tetragonal Ir2VLuSb2 (I-42d, tetragonal) by HSE06 => formation energy -0.85 eV atom⁻¹
rhombohedral ZnSi2Se (R3m, rhombohedral) by r2SCAN => K_0 77 GPa
CuPd3O4 (Pmna), temperature: 300 by Boltzmann equation in r²SCAN+rVV10 (remark: without scattering by spins) => average lattice thermal conductivity at room temperature (r2SCAN+rVV10) 57.0 W/mK, lowest directional κ_L at room temperature (r2SCAN, phonon BTE) 52.38 W/mK, κ_L anisotropy (max/min) at room temperature from the r²SCAN phonon BTE 1.14
tetragonal BeRuSi (I4mm, tetragonal), temperature: 300, grain: 20 by r2SCAN => 4ph scattering rate Γ_4ph normalised by the total rate for heat-carrying modes at room temperature (BTE with r2SCAN force constants) 2.0 %, κ-weighted median phonon MFP (r2SCAN, BTE, 300 K) 48.2 nm
Tl2AgAl3Si3O12 (Cc), temperature: 300 by PBEsol => PBEsol phonon thermal conductivity in the c direction at room temperature from the Boltzmann transport equation 1.07 W/mK
rhombohedral Pd3Ca2Li(20-25) (R-3m, rhombohedral) by r2SCAN => work function Φ 2.91 eV
rhombohedral InSiAsS (R3m, rhombohedral) by HSE06 => minimum vertical separation between the two lowest conduction bands near the CBM (HSE06, up to 5 eV) 0.49 eV, limited density-of-states mass m_d for electrons with the HSE06 hybrid functional 1.03 m_e
Ag2MgGeTe4 (Pc) by HSE06 => computed smallest valence-to-conduction band separation at the same k-point 1.27 eV